With PBE, we obtain for HfScGaAl (Imma) (remark: doubtful: the cell and its end members may not have kept one structure) an E_mix (ref. Sc2GaAl and Hf2GaAl, both Cmmm) of 33.28 meV atom⁻¹.